magnetite (iron(II,III) oxide) in Fd-3m, (1 0 0) surface, half a layer of Fe termination above Fe2O4 | r2SCAN | surface energy: 1.17 J/m²
sodium ferrate(IV) (Na4FeO4) in P-1, (0 0 1) surface, Na termination above O | r2SCAN+U | surface energy: 0.66 J/m²
Ba3SrTa2O9 in P-3m1, (0001) surface, ending in half a plane of Sr over Ba | r2SCAN | surface energy: 1.01 J/m²
zinc ultraphosphate (ZnP4O11) in P-1, (0 1 0) surface, half a layer of O termination above O, half a layer of O and P2O2 | r2SCAN | surface energy: 0.55 J/m²
Sr2MnZrS5 in Cmc21, (010) surface, ending in half a plane of S over MnS | r2SCAN | surface energy: 0.62 J/m²
rock-salt ThC in Fm-3m, (110) surface, ending in half a plane of ThC over ThC | r2SCAN | surface energy: 1.32 J/m²
BaCu2GeS4(10-10) surface in P3121, S termination above S and BaCu | r2SCAN | surface energy: 0.62 J/m²
TiW2AlC2 in P63/mmc, (10-10) surface, ending in 0.5 Al (out of TiAl) over W (out of WC), C (out of WC), TiAl0.5 (out of TiAl) and WC | r2SCAN | surface energy: 2.03 J/m²
Ca4InGe4(1 0 0) surface in C2/c, half a layer of In termination above Ca | r2SCAN | surface energy: 0.77 J/m²
YGe(0 0 1) surface in I41/amd, Y termination above Ge | r2SCAN | surface energy: 0.97 J/m²
CsSbSe2(1 1 0) surface in P21/c, CsSe termination above SbSe | r2SCAN+rVV10 | surface energy: 0.24 J/m²
In3Al5O12(1 1 0) surface in Ia-3d, half a layer of Al termination above O | r2SCAN | surface energy: 1.97 J/m²
zirconium trisulfide (ZrS3) in P21/m, (1 0 1) surface, S termination above ZrS, S and S | r2SCAN+rVV10 | surface energy: 0.46 J/m²
Y2IrO6 in P21/c, (010) surface, ending in O over O and Y | r2SCAN | surface energy: 1.05 J/m²
SrNdCuS3(0 0 1) surface in Pnma, Sr termination above S | r2SCAN | surface energy: 0.71 J/m²
rocksalt scandium phosphide(1 1 0) surface, ScP termination above ScP | r2SCAN | surface energy: 1.68 J/m²
germanium triphosphide (GeP3) in R-3m, (10-11) surface, GeP termination above 2 P | r2SCAN | surface energy: 0.51 J/m²
BaMgGe(0 0 1) surface in P4/nmm, Ba termination above Ge | r2SCAN | surface energy: 0.29 J/m²
YSi2 in P6/mmm, (10-11) surface, ending in Si over Y | r2SCAN | surface energy: 0.61 J/m²
Li3Sr2NbN4(0 0 1) surface in Pnnm, 2 Li (out of Li2SrN2) termination above SrN2 (out of Li2SrN2) and Li2Sr2Nb2N4 | r2SCAN | surface energy: 1.46 J/m²
Eu3Cu2Zn2P4 in P-3m1, (10-11) surface, ending in Eu (out of EuP) over Cu, P (out of EuP) and P | r2SCAN | surface energy: 1.02 J/m²
BaCa2P2(10-10) surface in P-3m1, half a layer of Ba termination above CaP | r2SCAN+rVV10 | surface energy: 0.90 J/m²
TaNb11(0 1 1) surface in Immm, half a layer of Nb termination above Nb, Nb, Nb, Nb, Nb and Ta | r2SCAN | surface energy: 2.54 J/m²
orthorhombic-I hafnium oxide(1 2 1) surface, O termination above 4 O | r2SCAN | surface energy: 1.37 J/m²